First-principles data

Task: estimate the GGA-PBE result for rhombohedral PtCrO<sub>2</sub> in R-3m (remark: not the ground state; doubtful).
Answer: electronic density of states near the Fermi level (within about 0.2 eV) 0.152 states/eV per atom and spin polarization near the Fermi level -0.87 %

Task: estimate the PET-OMat-S (machine-learned potential) result for tetragonal RbZn<sub>4</sub>As<sub>3</sub> in P4/mmm (under biaxial strain of +1.5% in the (001) plane, other dimensions fixed) (remark: without LO-TO splitting).
Answer: highest Γ-point phonon frequency 206 1/cm

Task: estimate the GGA-PBE result for tetragonal TaWC<sub>2</sub> in P4/mmm.
Answer: lowest Γ-point phonon frequency excluding acoustic modes (imaginary reported as negative) 112.4 1/cm

Q: What does GGA-PBEsol give for Cd4HgS5 in Cm?
A: The mean S-site bond distance (CN = 4) is 2.531 angstrom.

Q: What does GGA-PBE give for HfTiO4 in Cm (+3% biaxial strain in the (010) plane)?
A: The computed direct band gap is 3.098 eV.

Q: What does GGA-PBEsol give for orthorhombic TiOHCl in Pmm2 (biaxial ε<sub>∥</sub> = +1.6%, (001) plane)?
A: The total magnetic moment per atom is 0.31 μ_B/atom.

Q: What does GGA-PBE give for trigonal ScAlN<sub>2</sub> in P3m1 (at a pressure of 6 GPa) (remark: without LO-TO splitting)?
A: The highest Γ-point phonon frequency is 680 1/cm.

Task: estimate the GGA-PBEsol result for pyrite-type CoTe<sub>2</sub>.
Answer: a-axis length 6.204 angstrom, theoretical density 8.739 g cm⁻³ and average distance from each atom to its closest neighbor 2.554 angstrom
Experimentally, CoTe2 (Pa-3) has a = 6.318 Å (pyrite, synthesized under high pressure). Experimentally, CoTe2 (marcasite, Pnnm) has a density of 8 g/cm³ (from X-ray cell).